Calculated properties

At the DFT-LDA level, MgZn₃Te₂SSe (space group Amm2, #38) shows a calculated band gap of 0.93 eV.

According to HSE, CaLaYAg (space group P4mm, #99) (remark: doubtful: it includes the strain energy of another functional's geometry) has an energy of formation of -0.09 eV per atom.

According to SevenNet-l3i5 (machine-learned potential), RbK₂TlI₄ (space group P2/m, #10) has a shear modulus (Hill average) of 3.08 GPa, a Young's modulus (Hill average) of 8.42 GPa, a Poisson's ratio (Hill average) of 0.369, a longitudinal speed of sound in a polycrystal of 1.969 km/s, a transverse speed of sound in a polycrystal of 0.897 km/s and an elastic Debye temperature of 83.10 K.

At the DFT-LDA level, Y4As3S (space group Cmmm) shows a density of states within about 0.4 eV of the Fermi level of 0.226 states/eV per atom.

At the r2SCAN+SOC level, LuSc₃S₄F₄ (space group I4mm, #107) (+1.5% (110) biaxial strain) shows an energy relative to the unstrained cell of 3.677 meV/atom and a mean in-plane stress, positive in tension of 2.665 GPa.

At the r2SCAN+rVV10 level, Sn₃Ge₃Se₂Te₄ (space group Cm, #8) (remark: doubtful: the cell's symmetry or starting geometry may have kept it from a lower structure) shows a lattice constant a of 22.93 Å, a lattice constant b of 4.229 Å, a lattice constant c of 7.350 Å, a mean distance to the nearest neighbour of 2.787 Å, a β of the conventional cell of 108.3 ° and a shortest distance from Ge to its first shell of neighbours of 2.648 Å.

At the MACE-MPA-0+D3(BJ) (machine-learned potential) level, Na₂Li₂Cl₃Br (space group P4/mmm, #123) shows a bulk modulus of 30 GPa.

According to mTASK, CsGeSbI₆ (space group P312, #149) (remark: doubtful) has a mean electron mass of 3.28 electron masses.

According to GGA-PBEsol, Cs₅H₃F₂ (space group C2/m, #12) (-2.4% (001) biaxial strain) has a lowest optical phonon at the zone centre (negative if imaginary) of 37.51 cm⁻¹, a mean electronic relative permittivity of 2.981 and a long-wavelength refractive index (mean over directions) of 1.727.

At the DFT-LDA level, Ca₂NiPtGa (space group Imm2, #44) shows a density of states within about 0.2 eV of the Fermi level of 0.499 states/eV per atom.

At the HSE level, Sr3GeO (space group Imma) shows an energy of formation of -1.46 eV per atom.

According to r²SCAN, Mg₂CdZnO₄ (space group P4̄m2, #115) (+1% (001) biaxial strain) has a volume of 12.9 Å³ per atom.

At the TM level, TiTa₂C₃ (space group Immm, #71) shows a volume of 10.7 Å³ per atom.

According to DFT-LDA, Pb₆Se₃S₂ (space group C2/m, #12) has a calculated band gap of 0.00 eV.

According to GGA-PBEsol, Sc3HfAl2Rh6 (space group Immm) has a volume of 15.3 Å³ per atom.

According to MS2, Mg₂IrPtCu₄ (space group I4/mmm, #139) (remark: doubtful: it includes the strain energy of another functional's geometry) has an energy of formation of -0.21 eV per atom.

At the WC level, LaAuZn (space group P6̄m2, #187) shows an energy of formation of -0.65 eV per atom.

According to vdW-DF2, Ti₂WC₂Si (space group P3m1, #156) has a density of states within about 0.4 eV of the Fermi level of 0.454 states/eV per atom.

According to optB88-vdW+U, VTe₂ (space group P6̄m2, #187) (-1% (0001) biaxial strain) has a largest spin moment on one atom of 1.878 μB.

At the GGA-PBEsol level, SrAg₂Te₂ (space group I4/mmm, #139) shows a hole mass (harmonic mean over directions) of 0.393 m_e, a shear modulus (Hill average) of 15.69 GPa, a Young's modulus (Hill average) of 42.59 GPa, an elastic constant C11 of 85.35 GPa and an elastic constant C12 of 24.36 GPa.

At the GGA-PBEsol level, KSr2Nb3O10 (space group P4/mmm) shows an energy of formation of -2.86 eV per atom.

According to HISS, KS8 (space group I4/mmm) has a calculated band gap of 0.00 eV.

According to GGA-PBEsol, BaMg₄O₅ (space group C2/m, #12) has a static permittivity of 15.2.

According to GGA-PBEsol, Hf₃BN₂ (space group Immm, #71) (-2.25% (001) biaxial strain) has a volume of 11.7 Å³ per atom.

At the r²SCAN level, BaPdSnSi₂ (space group I4mm, #107) shows a lowest optical phonon at the zone centre (negative if imaginary) of 87.28 cm⁻¹.

According to r2SCAN+D3(BJ), ZrV₂C₂ (space group Immm, #71) has an energy of formation of -0.78 eV per atom.

At the HSE12s level, Si3C (space group P-3m1) (+1% uniaxial strain along [11-20]) shows a lowest optical phonon at the zone centre (negative if imaginary) of 92.77 cm⁻¹.

At the HSE level, VCo (space group Pm3̄m, #221) shows a calculated band gap of 0.00 eV.

According to DFT-LDA, Pb₇SSe₅Te (space group R3m, #160) (remark: doubtful: it includes the strain energy of another functional's geometry) has an energy of formation of -0.49 eV per atom.

At the GGA-PBEsol level, KSmSe₂ (space group R3̄m, #166) (under an applied pressure of 1.5 GPa) shows a lowest optical phonon at the zone centre (negative if imaginary) of 105.9 cm⁻¹.

According to GGA-PBEsol, BaSrPdMg (space group R3m) has an energy of formation of -0.32 eV per atom.

According to GGA-PBEsol, Ru₂GaP (space group P4/mmm, #123) has an energy of formation of -0.45 eV per atom.